formula	case	method	remark	C_Q (e²qQ/h) of ¹¹⁵In [MHz]
low-density amorphous InGaZnO4 (5.53 g/cm³)	In atom (bonded to 6 O at 2.08 to 2.39 Å), quenched sample no. 6, free of defects	HSE06 on r2SCAN geometries	such values missed their lab check, which had only other elements; a learned potential made the glass	225